Simulation summary

According to HSE06 ΔSCF on r2SCAN+rVV10 geometries, a C atom (in C3H8HfN; bonded to 3 H and N) of the adsorbed product of the step O-H* + (O)2Hf(NEtMe)2* → (O)3Hf(NEtMe)* + HNEtMe (earlier: Hf(NEtMe)4 binds at O-H and loses NEtMe as HNEtMe, then the grafted group loses NEtMe as HNEtMe to another O-H) on amorphous SiO2 with 4.1 OH per nm² (coverage 0.69 per nm²) (remark: not checked against measurements; one small patch, and a learned potential made the glass; the surface is metastable, as it has a lower form; the product may have lower forms) has a core-level C 1s binding-energy shift (relative to C bonded to 3 H and N in gaseous Hf(NEtMe)4) of 0.59 eV.